First-principles data

With PBEsol, we obtain for rhombohedral MoIr (R-3m, No. 166) an electronic density of states near the Fermi level (within about 0.2 eV) of 0.792 states/eV per atom and an average vF of 6.365 10⁵ m/s.
With PBE, we obtain for monoclinic ordered Zr0.5Ti0.5O2 (C2/m, No. 12) a harmonic mean of the directional hole effective masses of 2.673 m_e.
Calculations on monoclinic LiCu7O4 (P2/m, No. 10) with PBEsol yield a conduction-band effective mass of 1.96 m_e.
Calculations on rhombohedral MgInAlO4 (R3m, No. 160) (-1% strain applied along the [1-100] axis) with r2SCAN yield a conduction-band effective mass of 0.32 m_e.
Calculations on tetragonal Cd2MgTe3 (I-4m2, No. 119) with PBE yield a K0 of 35 GPa.
With PBEsol, we obtain for tetragonal NaCuB2Te4 (I422, No. 97) an E_form of 0.20 eV per atom.
Calculations on orthorhombic SbB3N4 (Pmm2, No. 25) with GFN1-xTB (tight binding) yield an average volume per atom of 13.4 Å³ per atom.
Calculations on rhombohedral InBP2 (R3m, No. 160) (under biaxial strain of +1.2% in the (0001) plane) with PBEsol yield an average volume per atom of 18.2 Å³ per atom.